HSEsol gives an Al–Ga defect pair (AlGe–GaGe) in rutile GeO2 (P42/mnm) (ground-state configuration in each charge state) (remark: the supercell may bias an open shell's anisotropy; not checked against measurements) a linear strain dependence of the formation energy under in-plane biaxial tension on (001), defect charge -1, Fermi level pinned at the valence band edge of -59 meV/% and a first derivative of the defect formation energy with respect to tensile strain, [100] uniaxial stress, q = -1, Fermi level pinned at the top of the valence band of -15 meV/%.